Q: What does GGA-PBEsol give for Ni4AuCuSn2 in R-3m, no. 166 (+3% biaxial strain in the (0001) plane)?
A: The a is 4.364 Å, the lattice parameter c is 20.48 Å, the density is 10.81 g/cm3, the mean nearest-neighbour (NN) spacing is 2.508 Å, the minimum first-shell coordination distance d_min of Cu is 2.484 Å and the maximum first-shell bond length around copper is 2.644 Å.

Q: What does GGA-PBEsol give for MnFe2Pd4Ni5 in P4mm, no. 99?
A: The a is 3.711 Å, the lattice parameter c is 10.69 Å, the density is 9.992 g/cm3, the mean nearest-neighbour (NN) spacing is 2.532 Å, the minimum first-shell coordination distance d_min of Fe is 2.426 Å and the maximum first-shell bond length around iron is 2.639 Å.

Task: estimate the GGA-PBEsol result for beta-LiAl in Fd-3m (+2% biaxial strain in the (111) plane).
Answer: a 6.396 Å, density 1.723 g/cm3, mean nearest-neighbour (NN) spacing 2.721 Å, minimum first-shell coordination distance d_min of Al 2.728 Å, maximum first-shell bond length around aluminum 2.783 Å and strain perpendicular to the (111) plane -0.446 %
When unstrained LiAl (δ, Fd-3m) is measured, a = 6.38 Å (precipitate in Al-Li alloys). When unstrained LiAl (δ, cubic, Fd-3m) is measured, the density is 1.725 g/cm³.

Task: estimate the GGA-PBEsol result for Chevrel phase Mo6CaS8.
Answer: a 9.051 Å, lattice parameter c 11.29 Å, density 5.425 g/cm3, mean nearest-neighbour (NN) spacing 2.421 Å, minimum first-shell coordination distance d_min of Mo 2.383 Å and maximum first-shell bond length around molybdenum 2.748 Å
Experimentally, it has a = 9.19, c = 11.29 Å (rhombohedral, hexagonal axes).